First-principles data

Calculations on a neutral Hg vacancy (next to 1 S and 3 Te) in Hg2STe (P63mc) (32-atom cell, from the pure elements) with PBEsol yield a defect formation enthalpy ΔH<sub>f</sub> of 1.0 eV. Calculations on the neutral tin vacancy (site 1 of 4) in CaPbSn<sub>2</sub> (P2/m) (24-atom simulation cell, with respect to the elemental phases) with PBE (remark: doubtful) yield a defect formation enthalpy ΔH<sub>f</sub> of 0.7 eV. Calculations on the neutral chromium vacancy in CrGaO<sub>3</sub> (R3c) (40-atom simulation cell, with respect to the elemental phases) with PBEsol yield a defect formation enthalpy ΔH<sub>f</sub> of 4.3 eV. With LDA, we obtain for the neutral silicon vacancy in GeSiN<sub>2</sub>O (P2<sub>1</sub>) (30-atom simulation cell, with respect to the elemental phases) (remark: doubtful: it includes the strain energy of another functional's geometry) a defect formation enthalpy ΔH<sub>f</sub> of 13.4 eV. Calculations on a neutral gallium-on-tellurium antisite defect (next to 4 Ga and 2 In) in InGaTe<sub>2</sub> (P4/mmm) (32-atom simulation cell, with respect to the elemental phases) with PBEsol (remark: doubtful: it includes the strain energy of another functional's geometry) yield a defect formation enthalpy ΔH<sub>f</sub> of 1.1 eV. With PBE, we obtain for a neutral beryllium-on-chromium antisite defect in C14 Be<sub>2</sub>Cr (36-atom supercell, Be-rich conditions) (remark: doubtful) a defect formation enthalpy ΔH<sub>f</sub> of 0.7 eV. With SevenNet-0 (machine-learned potential), we obtain for the neutral scandium vacancy in Sc<sub>2</sub>AlN<sub>3</sub> (I4/mmm) (30-atom simulation cell, with respect to the elemental phases) a defect formation enthalpy ΔH<sub>f</sub> of 7.7 eV. With PET-OMAD-S (machine-learned potential), we obtain for neutral interstitial sulfur in Ti<sub>3</sub>SnS<sub>8</sub> (P-3m1) (36-atom simulation cell, with respect to the elemental phases) (remark: doubtful: it includes the strain energy of another functional's geometry) a defect formation enthalpy ΔH<sub>f</sub> of 1.2 eV.